r²SCAN on HSE06 geometries predicts that the complex formed by Ge at a substitutional site and Mg at a substitutional site in diamond (C) (charge -1, spin 1/2, about Cs symmetry, nucleus: C with 4 C at 1.52 to 1.55 Å, 4.27 Å from the atom with the most spin) (remark: in a test radical the isotropic part was over 25% off the all-electron value) has an isotropic ¹³C hyperfine coupling a of 21.8 MHz and an axial ¹³C hyperfine coupling b (A∥ = a + 2b) of 1.15 MHz.